Computed values

- HF attack with Si–N bond breaking at the SiF2-NH site of a SiF2NH(SiH2NH)2 ring cluster representing silicon nitride in aqueous medium, 3 further explicit waters, etchant at 1 mol/L, associative path: ωB97M-V/SMD//B3LYP-D4 (remark: this method missed its lab check) ΔG(separated reactants → adduct IM3) at 25 °C -9.3 kJ mol⁻¹, relative Gibbs energy of TS4 (Si-N bond breaking, 25 °C, separated reactants set to zero) 0.1 kJ mol⁻¹, Gibbs energy ΔG of the post-reactive complex relative to the reactants at infinite separation (25 °C) -64.9 kJ mol⁻¹